DFT results

We ran r2SCAN on Zr-substituted wurtzite ZnO (cation-site fraction 4.17%) with compensating cation vacancies (cation-site fraction 4.17%) (stress-free, one quasi-random Zn44Zr2O48 cell) (remark: not checked against measurements) and found that its kt^2 is 6.6 %.
When wurtzite Zn0.67Mg0.33O with Ca on 16.7% of the cation sites (stress-free, one quasi-random Zn24Mg16Ca8O48 cell) is calculated with LDA (remark: not checked against measurements), the kt^2 is 23.7 %.
We ran PBEsol on cadmium-doped wurtzite ZnS (8.33% of cation sites) (stress-free, one quasi-random Zn44Cd4S48 cell) (remark: not checked against measurements) and found that its kt^2 is 0.3 %.
When magnesium-doped wurtzite ZnS (25% of cation sites) (stress-free, one quasi-random Zn36Mg12S48 cell) is calculated with PBEsol (remark: not checked against measurements), the kt^2 is 1.0 %.